{"formula": "In2Al2As3Bi", "sg": "Pmm2", "xc": "GGA-PBEsol", "lowest optical phonon at the zone centre (negative if imaginary) [cm⁻¹]": 27.60, "mean lattice thermal conductivity at 300 K [W/(m K)]": 6.501, "mean lattice thermal conductivity at 300 K with a single isotope of each element [W/(m K)]": 6.506}
{"formula": "chalcopyrite MgSiN2", "sg": "I-42d", "case": "+4.5% uniaxial strain along [110]", "xc": "GGA-PBEsol", "lowest optical phonon at the zone centre (negative if imaginary) [cm⁻¹]": 261.4, "mean lattice thermal conductivity at 300 K [W/(m K)]": 44.30, "lattice thermal conductivity across the c axis at 300 K [W/(m K)]": 47.81, "lattice thermal conductivity along the c axis at 300 K [W/(m K)]": 37.27, "mean lattice thermal conductivity at 300 K with a single isotope of each element [W/(m K)]": 46.33, "lab value": "unstrained MgSiN2 (Pna21): thermal conductivity 21.9 W/(m K) (ceramic)"}
{"formula": "tetragonal Bi1 Ga2 Nb4 Rh4 Sb1", "sg": "I-4", "xc": "GGA-PBEsol", "lowest optical phonon at the zone centre (negative if imaginary) [cm⁻¹]": 93.51}
{"formula": "rhombohedral Al2 B6 Ga1", "sg": "R-3m", "xc": "GGA-PBEsol", "lowest optical phonon at the zone centre (negative if imaginary) [cm⁻¹]": 156.4}
{"formula": "tetragonal H2 Hf2 Pt1", "sg": "I4/mmm", "xc": "GGA-PBEsol", "lowest optical phonon at the zone centre (negative if imaginary) [cm⁻¹]": 102.9}
{"formula": "tetragonal Al1 O1 Se2 Y1", "sg": "P4/nmm", "xc": "HSE06", "lowest optical phonon at the zone centre (negative if imaginary) [cm⁻¹]": -147.2}
{"formula": "LaAlSe2", "sg": "P21", "case": "on the lattice of LaGaSe2", "xc": "PBE0", "lowest optical phonon at the zone centre (negative if imaginary) [cm⁻¹]": 69.50}
{"formula": "tetragonal Al1 Sc1 Zr2", "sg": "P4/mmm", "xc": "BEEF-vdW", "lowest optical phonon at the zone centre (negative if imaginary) [cm⁻¹]": 110.7}
{"formula": "tetragonal Cu6 S2 Se1", "sg": "I4/mmm", "xc": "GGA-PBEsol", "lowest optical phonon at the zone centre (negative if imaginary) [cm⁻¹]": 25.57}
{"formula": "cubic CeO2", "case": "(111) biaxial strain, ε = +0.5%", "xc": "GGA-PBEsol", "lowest optical phonon at the zone centre (negative if imaginary) [cm⁻¹]": 274.3, "mean lattice thermal conductivity at 300 K [W/(m K)]": 14.62, "lattice thermal conductivity across the c axis at 300 K [W/(m K)]": 14.43, "lattice thermal conductivity along the c axis at 300 K [W/(m K)]": 15.01, "mean lattice thermal conductivity at 300 K with a single isotope of each element [W/(m K)]": 14.64, "lab value": "unstrained CeO2 (Fm-3m): thermal conductivity 11.5 W/(m K) (ceramic, 311 K, bulk density 6.20 g/cm3, not fully dense)"}
{"formula": "WTi3C4", "sg": "Amm2", "xc": "PET-OMAD-S (machine-learned potential)", "lowest optical phonon at the zone centre (negative if imaginary) [cm⁻¹]": 116.1}
{"formula": "CuAu-type CuInS2", "case": "+1% biaxial strain in (001), no Poisson relaxation", "xc": "GGA-PBEsol", "lowest optical phonon at the zone centre (negative if imaginary) [cm⁻¹]": 67.45}